Calculated properties

PbZrO₃ (Imma) | HSE06 hybrid DFT | calculated width of the largest electronic gap close to EF: 3.154 eV | calculated highest occupied to lowest unoccupied eigenvalue gap: 3.154 eV
Ca₂MgCu₃Sn₄ (C222), Ni substitutional on Cu (Ni_Cu) (8-fold site), 1 in 9 | AM05 (remark: doubtful: it includes the strain energy of another functional's geometry) | energy of substitution: 0.02 eV
V6MoRu (P4/mmm), Ti substituting for V (site 1 of 3), 1 in 24 | r2SCAN meta-GGA | energy of substitution: 0.40 eV
ordered Si₀.₅Ge₀.₅S₂ (I4₁/a) | vdW-DF | volume per atom: 23.6 Å^3/atom
In (I4/mmm), Ga substituting for In, 1 in 32 | r2SCAN meta-GGA | energy of substitution: 0.26 eV
Ca₂Hf₃O₈(110) surface (C2/m), 16.4 Å film | r2SCAN meta-GGA | ionization potential: 6.19 eV
CuInSnTeSe₃ (P1) | r2SCAN meta-GGA | directional harmonic mean hole mass ⟨1/mh*⟩⁻¹: 0.204 m_0 | ΔH_mix relative to CuInSnTe₄ (I4̄) and CuInSnSe₄ (I4̄): 7.549 meV/atom
Y2SSeH2 (P-3m1) | r2SCAN meta-GGA | electron effective mass: 0.32 m_0
Ni₂HfGe₂ (I4/mmm), Cu substitutional on Ni (Cu_Ni), 25% Cu | DFT (PBEsol) | density of states within about 0.4 eV of the Fermi energy: 0.479 states/eV per atom
TcCl₃ (C2/m), neutral Cl self-interstitial (Clᵢ), 32-atom cell | rMS-RPBEl | density of states within about 0.4 eV of the Fermi energy: 0.580 states/eV per atom
TaPd₃(001) surface (Pmmn), 4.8 Å film | MS-PBEl (remark: doubtful) | density of states within about 0.2 eV of the Fermi energy: 0.646 states/eV per atom
ordered CdS₀.₂₅Se₀.₇₅ (C2/m), neutral S-site vacancy (V_S), 32-atom cell | HISS | density of states within about 0.4 eV of the Fermi energy: 0.100 states/eV per atom